r2SCAN meta-GGA gives brittle cleavage parallel to the (311) crystallographic plane of carbon (No. 227) (bulk interplanar distance at the cut d = 0.80 Å) (remark: on a k-mesh that may miss the band edges) a calculated band-gap energy at an unrelaxed cleavage opening of 0.15 Å of 4.05 eV, a calculated band-gap energy at an unrelaxed cleavage opening of 0.3 Å of 3.04 eV, a calculated band-gap energy at an unrelaxed cleavage opening of 0.45 Å of 1.58 eV, a calculated band-gap energy at an unrelaxed cleavage opening of 0.55 Å of 0.58 eV, a calculated band-gap energy at an unrelaxed cleavage opening of 0.6 Å of 0.10 eV and a calculated band-gap energy at an unrelaxed cleavage opening of 0.8 Å of 0.00 eV.
r2SCAN+rVV10 gives a single Ru atom adsorbed on a pseudomorphic Cu bilayer on Mo(110) (remark: this method missed its lab check on metal adatoms; the adatom is metastable, as it's lower once it enters or rearranges the surface; the adatom is partly embedded, or the surface buckles under it; probably depends on the cell's size; functionals disagree on its spin; the added element's arrangement is assumed) an adsorption energy referenced to the isolated gas-phase atom (negative if bound) of -4.897 eV.
DD-RSH-CAM gives a Cd-for-Al substitution in InAl3P4 (indium aluminum phosphide) (No. 215) (alloy with an ordered atomic arrangement) (remark: a charge may not be stable; this method missed its lab check on levels) a ZPL position for electron capture by a center of charge 0 of 2.12 eV, a Franck–Condon shift for electron capture at charge 0 of 0.16 eV, a mean phonon energy of the q → q − 1 electron-capture transition with q = 0 of 34 meV, a S (Huang–Rhys, lower bound) for e⁻ capture at q = 0 of 4.8, a classical barrier for nonradiative electron capture in the 0 charge state of 5.87 eV and a peak photon energy emitted if electron capture by the 0 charge state is radiative of 1.96 eV.
PBEsol ΔSCF on r2SCAN geometries predicts that Ga on Si's site next to P on Si's site in 4H-SiC (P63mc) (4H polytype, charge 0, on the Si site with 4 C at 1.89 to 1.90 Å and the Si site with 4 C at 1.88 to 1.89 Å, atom: P with 4 C at 1.78 to 1.83 Å, part of the defect) (remark: such values missed their lab check, which had only other elements) has a P 2p core-level binding energy shift relative to substitutional P on the Si site in charge state +1 of -0.48 eV.
HSE06 on r2SCAN geometries predicts that an H atom (neighbours In at 1.89 Å (which has 5 O), In at 1.98 Å (5 O); nearest O at 2.74 and 2.77 Å) at an O vacancy holding one H (charge +1; as H on metal; the missing O was bonded to 4 In; nearest metals In at 2.3 Å, In at 2.4 Å, In at 2.5 Å, In at 2.6 Å and In at 3.5 Å) in glassy In2O3 (remark: such values missed their lab check, which had only other elements; a learned potential made the glass) has a ²H NMR quadrupolar coupling parameter C_Q of 0.062 MHz and an asymmetry parameter of the nuclear quadrupole interaction of 0.07.
HSE06-D3(BJ)//r2SCAN+rVV10 gives the reaction CH4(g) → CH3* + H* (dissociative adsorption; CH3 goes to the In rest atom and H to the In adatom) at an adatom and the nearest rest atom (bare In and bare In) on clean In-adatom InN(0001)-(2×2) surface (slab model with a 1.30 nm² lateral cell) (remark: r2SCAN+rVV10 missed its lab check on barriers; its electronic state is in doubt; the path was followed in a higher electronic state; the surface has already gained unpaired spins) an E_a (relative to the adsorbed state) of 1.81 eV and an overall kinetic barrier (largest cumulative energy climb between any state and a later one) of 1.81 eV.
HSE06 hybrid DFT gives an As dangling bond (backed by one As, one Ga and one In) with added Cl near the interface of Al2O3 on As-terminated In0.5Ga0.5As(001) (1.3 Å into In0.5Ga0.5As from its As-terminated (001) underside, which forms interface 2 with Al2O3) (remark: one site in one model; the site was built around H, so may be tight; a lower structure may be missing; the passivant doesn't stay bonded at the defect; the defect moves or rebonds away from this site; not checked against measurements) an E_pass (vs. Cl2 molecules, E_F at In0.5Ga0.5As midgap, exothermic if negative) of -1.01 eV and a passivation reaction energy (negative if exothermic) from HCl, releasing 1/2 H2, Fermi level at mid-gap of In0.5Ga0.5As of -0.03 eV.
DD-RSH-CAM gives a K-for-Pb substitution in PZT 50/50 (No. 160) (lattice site of multiplicity 3 and Wyckoff letter a, bonded to 9 O, bond lengths averaging 2.77 Å) (remark: this charge state isn't settled) a minimum K–O interatomic distance in charge state +3 of 2.68 Å, a K displacement from the ideal lattice site, charge state +3 of 0.42 Å, a minimum K–O interatomic distance in charge state -1 of 2.81 Å and a K displacement from the ideal lattice site, charge state -1 of 0.38 Å.